Calculated properties

compound; symmetry; functional; remark; transverse speed of sound in a polycrystal [km/s]; elastic Debye temperature [K]
ZnCdSn2As2P2; P1; PBEsol; -; 2.441; 277.2
orthorhombic ordered Sn0.25Si0.5Ge0.25; Fmm2; PET-OMAD-S (machine-learned potential); -; 2.621; 297.2
monoclinic Ta4Nb2N3 (tantalum niobium nitride); C2/m; PET-OMAD-S (machine-learned potential); -; 2.968; 418.3
orthorhombic intermetallic LaCo2Ni2Zn; Ama2; PET-OMat-S (machine-learned potential); -; 2.381; 322.5
cubic ordered Zn0.75Cd0.25O; P-43m; SevenNet-0 (machine-learned potential); -; 2.344; 331.1
HfTiV2O8; P1; MACE-MPA-0 (machine-learned potential); -; 3.565; 533.7
triclinic ordered Zn0.25Cd0.75Ge0.5Si0.5O3; P1; MACE-MPA-0 (machine-learned potential); -; 3.936; 607.7
monoclinic ordered Na0.5Li0.5AlSi2O6; C2; SevenNet-0 (machine-learned potential); -; 4.801; 730.0
Ba2SrCa15; C2/m; MACE-MPA-0 (machine-learned potential); -; 1.889; 176.6
monoclinic TlInHfZrO6; Cm; MACE-MPA-0 (machine-learned potential); -; 1.901; 229.8
Li4H8O4Br3Cl; Pm; SevenNet-0 (machine-learned potential); -; 2.197; 312.3
SiGe3N4O2; P1; SevenNet-l3i5 (machine-learned potential); -; 3.913; 539.8
tetragonal Ta2NbW5C2N6; I4mm; PET-OMAD-S (machine-learned potential); doubtful: it relaxed to a cell whose proportions differ from the given one's by over 8%; 2.810; 428.2
orthorhombic HfScB4 (hafnium scandium boride); Immm; SevenNet-0 (machine-learned potential); -; 3.510; 541.7
cubic ordered CuBr0.25Cl0.75; P-43m; PET-OMAD-S+D3(BJ) (machine-learned potential); -; 1.312; 167.8
monoclinic Li6AsPO8; Pm; PBEsol; -; 3.720; 570.6
tetragonal intermetallic Fe2NiPt5; I4/mmm; PET-OMat-S (machine-learned potential); -; 2.366; 322.1
monoclinic Tl3AsSe2S; Cm; MACE-MPA-0 (machine-learned potential); -; 0.712; 75.77
cubic intermetallic Y4InCu3; Im-3m; SevenNet-l3i5 (machine-learned potential); -; 2.033; 239.1
monoclinic ordered Mg0.75Zn0.25GeO3; C2; rigid-ion Morse (force field); -; 3.082; 450.5
Zn2SnGeO6; R3; rigid-ion Morse (force field); -; 3.294; 501.8
orthorhombic HfZr2VN4 (hafnium zirconium vanadium nitride); Cmmm; MACE-MPA-0 (machine-learned potential); -; 3.724; 548.6
trigonal K2BiAsSnS6; P3; MACE-MPA-0 (machine-learned potential); -; 1.649; 181.8
SrCaC2H4O6Cl2; Cm; MACE-MPA-0 (machine-learned potential); -; 2.532; 353.7